LaYO3 (lanthanum yttriate) (R-3) by HSE06 => calculated VBM–CBM gap 5.55 eV